Calculated properties

DFT-r2SCAN gives a Ga atom (neighbours O at 1.83, 1.86 and 1.92 Å; H at 1.54 Å; nearest metal In at 3.09 Å; 1.54 Å from the defect) at an O vacancy holding two H (charge 0; as two H on metals; the missing O was bonded to 2 Ga and 1 Zn; nearest metals Ga at 1.7 Å, Zn at 2.6 Å, Ga at 2.6 Å, Ga at 3.1 Å and Ga at 3.1 Å) in a-InGaZnO (In:Ga:Zn = 1:2:1) (remark: such values missed their lab check; a learned potential made the glass; includes a lasting rearrangement of the glass) a C_Q(⁷¹Ga) of -25.9 MHz and an electric field gradient asymmetry parameter of 0.57.
LAK on r2SCAN geometries gives a Ga atom (bonded to 4 O; 3.92 Å from the defect) at interstitial H (charge -1; as a hydroxyl; nearest metals Ga at 2.3 Å, Ga at 2.6 Å, Zn at 2.6 Å, Ga at 2.7 Å and In at 2.9 Å) in a-InGaZnO (In:Ga:Zn = 3:2:1) (remark: such values missed their lab check; a learned potential made the glass; it may ionize in a larger cell; metals trap two of the electrons, and in HSE06 such forms are almost never as stable as charge +1) a C_Q(⁷¹Ga) of -20.9 MHz.
HSE06 on r2SCAN geometries predicts that a Ga atom (bonded to 4 O at 1.82 to 1.91 Å) (the 2nd highest in coupling of 3 such) in amorphous In-Ga-O with In:Ga = 1:1 (quenched structure 6, no defects) (remark: such values missed their lab check; a learned potential made the glass) has a C_Q(⁷¹Ga) of 12.9 MHz.
DFT-r2SCAN gives a Ga atom (bonded to 4 O; 3.90 Å from the defect) at interstitial H (charge -1; as a hydroxyl; nearest metals Ga at 2.6 Å, Ga at 2.6 Å, Ga at 2.7 Å, Ga at 2.8 Å and Ga at 3.0 Å) in amorphous In-Ga oxide (In:Ga = 1:5) (remark: such values missed their lab check; a learned potential made the glass; metals trap two of the electrons, and in HSE06 such forms are almost never as stable as charge +1; includes a lasting rearrangement of the glass; the sign means little, as η is near 1) a C_Q(⁷¹Ga) of 19.2 MHz and an electric field gradient asymmetry parameter of 0.90.
DFT-r2SCAN predicts that a Ga atom (bonded to 4 O; 2.28 Å from the defect) at an O vacancy holding one H (charge -1; as H on metal; the missing O was bonded to 3 Ga; nearest metals Ga at 1.5 Å, Ga at 1.5 Å, Ga at 1.8 Å, Ga at 3.3 Å and Ga at 3.5 Å) in amorphous Ga-Zn-O with Ga:Zn = 5:1 (remark: such values missed their lab check; a learned potential made the glass; metals trap two of the electrons) has a C_Q(⁷¹Ga) of 13.5 MHz and an electric field gradient asymmetry parameter of 0.84.
HSE06 on r2SCAN geometries predicts that a Ga atom (with a share of the trapped electrons; neighbours O at 1.86, 1.91 and 1.93 Å; nearest metal Zn at 2.43 Å; 1.45 Å from the defect) at an O vacancy (charge 0; the missing O was bonded to 1 Ga and 2 Zn; nearest metals Ga at 1.4 Å, Zn at 1.5 Å, Zn at 1.8 Å, Ga at 3.3 Å and Ga at 3.4 Å) in amorphous Ga-Zn oxide (Ga:Zn = 1:1) (remark: such values missed their lab check; a learned potential made the glass) has a C_Q(⁷¹Ga) of -23.5 MHz and an electric field gradient asymmetry parameter of 0.33.
HSE06 on r2SCAN geometries predicts that a Ga atom (bonded to 4 O; 3.68 Å from the defect) at interstitial H (charge -1; as H on metal; nearest metals Ga at 1.5 Å, Ga at 2.2 Å, Ga at 2.7 Å, Ga at 2.8 Å and Ga at 2.9 Å) in non-crystalline Ga2O3 (remark: such values missed their lab check; a learned potential made the glass; usually not the lowest form at this charge) has a C_Q(⁷¹Ga) of -18.5 MHz.
DFT-r2SCAN gives a Ga atom (bonded to 4 O at 1.81 to 1.87 Å) in a-InGaZnO (In:Ga:Zn = 1:1:4) (quenched structure 5, no defects) (remark: such values missed their lab check; a learned potential made the glass) a C_Q(⁷¹Ga) of 17.2 MHz and an electric field gradient asymmetry parameter of 0.62.
HSE06 on r2SCAN geometries predicts that a Ga atom (bonded to 5 O; 3.94 Å from the defect) at an O vacancy (charge +2; the missing O was bonded to 2 In, 1 Ga and 1 Zn; nearest metals In at 2.0 Å, Zn at 2.0 Å, In at 2.4 Å, Ga at 2.6 Å and Ga at 3.6 Å) in a-InGaZnO (In:Ga:Zn = 2:3:1) (remark: such values missed their lab check; a learned potential made the glass) has a C_Q(⁷¹Ga) of -21.0 MHz.
LAK on r2SCAN geometries gives a Ga atom (neighbours O at 1.81, 1.85, 1.86 and 1.89 Å; nearest metal In at 2.94 Å; 2.14 Å from the defect) at an O vacancy (charge +2; the missing O was bonded to 2 Ga and 1 Zn; nearest metals Ga at 2.1 Å, Ga at 2.4 Å, Ga at 2.8 Å, Ga at 3.0 Å and Zn at 3.2 Å) in a-InGaZnO (In:Ga:Zn = 1:4:1) (remark: such values missed their lab check; a learned potential made the glass) a C_Q(⁷¹Ga) of 5.3 MHz and an electric field gradient asymmetry parameter of 0.16.
HSE06 on r2SCAN geometries gives a Ga atom (bonded to 4 O; to 5 O without the defect; 3.44 Å from the defect) at an O vacancy holding one H (charge -1; as H on metal; the missing O was bonded to 2 Ga and 1 Zn; nearest metals Ga at 1.5 Å, Ga at 1.6 Å, Zn at 2.0 Å, Ga at 3.5 Å and Zn at 3.5 Å) in a-InGaZnO (In:Ga:Zn = 1:3:2) (remark: such values missed their lab check; a learned potential made the glass; metals trap two of the electrons, and in HSE06 such forms are almost never as stable as charge +1; the sign means little, as η is near 1) a C_Q(⁷¹Ga) of -20.6 MHz.
DFT-r2SCAN predicts that a Ga atom (bonded to 4 O at 1.83 to 1.87 Å) (the lower in coupling of 2 such) in amorphous Ga-Zn-O with Ga:Zn = 2:1 (quenched structure 5, no defects) (remark: such values missed their lab check; a learned potential made the glass) has a C_Q(⁷¹Ga) of -12.8 MHz and an electric field gradient asymmetry parameter of 0.66.
HSE06 on r2SCAN geometries predicts that a Ga atom (bonded to 4 O at 1.86 to 1.92 Å) in a-InGaZnO (In:Ga:Zn = 2:1:1) (quenched structure 8, no defects) (remark: such values missed their lab check; a learned potential made the glass) has a C_Q(⁷¹Ga) of 15.4 MHz.
LAK on r2SCAN geometries gives a Ga atom (bonded to 5 O; 3.16 Å from the defect) at an O vacancy holding one H (charge -1; as H on metal; the missing O was bonded to 1 Ga and 2 Zn; nearest metals Zn at 1.5 Å, Ga at 1.6 Å, Zn at 1.9 Å, Ga at 3.2 Å and Zn at 3.2 Å) in amorphous Ga-Zn oxide (Ga:Zn = 1:2) (remark: such values missed their lab check; a learned potential made the glass; metals trap two of the electrons, and in HSE06 such forms are almost never as stable as charge +1) a C_Q(⁷¹Ga) of -25.4 MHz.
LAK on r2SCAN geometries gives a Ga atom (bonded to 5 O; 2.49 Å from the defect) at interstitial H (charge +1; as a hydroxyl; nearest metals Ga at 2.5 Å, In at 2.6 Å, Ga at 2.6 Å, In at 2.7 Å and In at 2.9 Å) in amorphous In-Ga-O with In:Ga = 1:2 (remark: such values missed their lab check; a learned potential made the glass) a C_Q(⁷¹Ga) of -13.9 MHz.
HSE06 on r2SCAN geometries gives a Ga atom (bonded to 5 O; 3.12 Å from the defect) at an O vacancy holding one H (charge -1; as H on metal; the missing O was bonded to 1 In and 2 Ga; nearest metals Ga at 1.7 Å, Ga at 1.9 Å, In at 1.9 Å, In at 3.2 Å and In at 3.3 Å) in amorphous In-Ga-O with In:Ga = 2:1 (remark: such values missed their lab check; a learned potential made the glass; it may ionize in a larger cell; metals trap two of the electrons, and in HSE06 such forms are almost never as stable as charge +1) a C_Q(⁷¹Ga) of 11.3 MHz.